Computed values

At the r2SCAN+rVV10 level, NaP2S6Yb in P-1 shows a partial DOS of Yb 5d states at EF per eV and Yb atom of 0.032, a partial DOS of Yb 4f states at EF per eV and Yb atom of 4.20, a partial DOS of P 3p states at EF per eV and P atom of 0.14 and a partial DOS of S 3p states at EF per eV and S atom of 0.085.
According to r²SCAN, Ga2Sr3Zn2 in C2/m has a partial DOS of Sr 4d states at EF per eV and Sr atom of 0.74, a partial DOS of Zn 3d states at EF per eV and Zn atom of 0.007, a partial DOS of Ga 4s states at EF per eV and Ga atom of 0.027 and a partial DOS of Ga 4p states at EF per eV and Ga atom of 0.60.
At the r2SCAN+rVV10 level, Cl4PuSe2 in P-1 shows a partial DOS of Pu 6d states at EF per eV and Pu atom of 0.034, a partial DOS of Pu 5f states at EF per eV and Pu atom of 3.77, a partial DOS of Se 4p states at EF per eV and Se atom of 0.72 and a partial DOS of Cl 3p states at EF per eV and Cl atom of 0.072.
According to r2SCAN+rVV10, SbTe3 in Pmmm has a partial DOS of Sb 5s states at EF per eV and Sb atom of 0.061, a partial DOS of Sb 5p states at EF per eV and Sb atom of 0.35, a partial DOS of Te 5s states at EF per eV and Te atom of 0.031 and a partial DOS of Te 5p states at EF per eV and Te atom of 0.56.
At the r²SCAN level, AgAl5Zn6 in C2/m shows a partial DOS of Ag 4d states at EF per eV and Ag atom of 0.058, a partial DOS of Zn 3d states at EF per eV and Zn atom of 0.010 and a partial DOS of Al 3p states at EF per eV and Al atom of 0.25.
According to r²SCAN, Ag12Al3Mg in P4/mmm has a partial DOS of Ag 4d states at EF per eV and Ag atom of 0.049 and a partial DOS of Al 3p states at EF per eV and Al atom of 0.58.
According to r²SCAN, Ta3Ti in P4/mmm has a partial DOS of Ti 3d states at EF per eV and Ti atom of 1.34 and a partial DOS of Ta 5d states at EF per eV and Ta atom of 1.01.
At the r²SCAN level, Ir5Nb4W in P4/mmm shows a partial DOS of Nb 4d states at EF per eV and Nb atom of 0.92, a partial DOS of W 5d states at EF per eV and W atom of 0.76 and a partial DOS of Ir 5d states at EF per eV and Ir atom of 0.40.
At the r²SCAN level, Nb4SiC2 in Cmcm shows a partial DOS of Nb 4d states at EF per eV and Nb atom of 0.53, a partial DOS of Si 3p states at EF per eV and Si atom of 0.082 and a partial DOS of C 2p states at EF per eV and C atom of 0.077.
According to r²SCAN, Au2BiIn in Pmmn has a partial DOS of Au 5d states at EF per eV and Au atom of 0.089, a partial DOS of In 5s states at EF per eV and In atom of 0.11, a partial DOS of In 5p states at EF per eV and In atom of 0.37, a partial DOS of Bi 6s states at EF per eV and Bi atom of 0.030 and a partial DOS of Bi 6p states at EF per eV and Bi atom of 0.53.
At the r²SCAN level, Ir4La2Sb3Sn in P-4m2 shows a partial DOS of La 5d states at EF per eV and La atom of 0.76, a partial DOS of La 4f states at EF per eV and La atom of 0.12, a partial DOS of Ir 5d states at EF per eV and Ir atom of 0.65, a partial DOS of Sn 5s states at EF per eV and Sn atom of 0.062, a partial DOS of Sn 5p states at EF per eV and Sn atom of 0.32 and a partial DOS of Sb 5s states at EF per eV and Sb atom of 0.037.
At the r²SCAN level, Al18Mg3W2 in Fd-3m shows a partial DOS of W 5d states at EF per eV and W atom of 0.42 and a partial DOS of Al 3p states at EF per eV and Al atom of 0.12.
According to r²SCAN, SmOs2Si2 in I4/mmm has a partial DOS of Sm 5d states at EF per eV and Sm atom of 0.54, a partial DOS of Os 5d states at EF per eV and Os atom of 0.66 and a partial DOS of Si 3p states at EF per eV and Si atom of 0.15.
At the r²SCAN level, Ca2Pd3Sn2 in R3m shows a partial DOS of Ca 3d states at EF per eV and Ca atom of 0.34, a partial DOS of Pd 4d states at EF per eV and Pd atom of 0.35, a partial DOS of Sn 5s states at EF per eV and Sn atom of 0.048 and a partial DOS of Sn 5p states at EF per eV and Sn atom of 0.90.
At the r²SCAN level, CoRhVZn in F-43m shows a partial DOS of V 3d states at EF per eV and V atom of 0.84, a partial DOS of Co 3d states at EF per eV and Co atom of 0.31, a partial DOS of Rh 4d states at EF per eV and Rh atom of 0.31 and a partial DOS of Zn 3d states at EF per eV and Zn atom of 0.009.
At the r²SCAN level, Co7Gd2 in R-3m shows a partial DOS of Gd 5d states at EF per eV and Gd atom of 0.39, a partial DOS of Gd 4f states at EF per eV and Gd atom of 0.020 and a partial DOS of Co 3d states at EF per eV and Co atom of 1.02.